Calculated properties

* Al2 La1 Lu1 O6 (space group R32): SevenNet-0 (machine-learned potential) volume 10.6 Å³ per atom
* bromargyrite (AgBr), started as rocksalt: hybrid DFT (HSE06) calculated band gap 2.04 eV [experiment: band gap = 2.7 eV (indirect)]
* Al1 O2 Rb1 (space group Pna21): HSE06@PBE calculated smallest direct gap 5.369 eV
* shandite Co3Sn2S2, -2% biaxial strain in the (11-20) plane: PET-OMat-S (machine-learned potential) energy relative to the unstrained cell 8.032 meV/atom, mean in-plane stress, positive in tension -4.201 GPa
* Ge2S3Se (space group P3m1): DFT (r2SCAN) density of states within about 0.2 eV of the Fermi level 0.102 states/eV per atom
* As2 Pb1 S2 Te2 (space group R-3m): LDA (VWN) hole mass (harmonic mean over directions) 0.214 m_e
* GeBi2S2Te2, sheet: WC (remark: doubtful) ionization potential 5.47 eV
* Al1 Te4 V1, isolated sheet: DFT-PBE (remark: doubtful: it includes the strain energy of another functional's geometry) energy of formation -0.24 eV per atom
* Si (space group Ia-3), +1.5% biaxial strain in the (001) plane: EDIP (force field) energy relative to the unstrained cell 1.400 meV/atom, mean in-plane stress, positive in tension 0.812 GPa
* F7 Hf1 In1 Mn1 (space group Cmcm): PBE+U net moment 0.50 μB per atom
* Cr1 Mo2 N4 Nb1 (space group P2/m), +1.5% biaxial strain in the (100) plane: AM05 net moment 0.05 μB per atom
* ordered In0.5Al0.5P (space group P3m1): MACE-MPA-0 (machine-learned potential) volume 23.5 Å³ per atom